Computed values

1. diffusion of subsurface N toward the Ru(101̄0) surface, 1.4 × 10¹⁴ N atoms/cm², migration from the most favorable site 2.15–4.3 Å deep to the most favorable one no deeper than 2.15 Å: rev-vdW-DF2 + harmonic transition-state theory log10 of the rate coefficient in 1/s at 200 °C -0.8, log10 of the rate coefficient in 1/s at 300 °C 1.5, log10 of the rate coefficient in 1/s at 400 °C 3.2